DFT results

- B3ON2F (space group Cm): HSE06 theoretical lowest direct bandgap 6.55 eV
- titanite (calcium titanium silicate) (space group C2/c): r²SCAN with independent particles and HSE06's gap reciprocal dispersive power 27.7, polarization anisotropy of the absorption onset 0.13 eV, independent-particle electronic dielectric constant 3.75, maximum theoretical power conversion efficiency (PCE) of a solar absorber layer 500 nm thick 0.0 %, abs. coeff. (589 nm) 0.00 per μm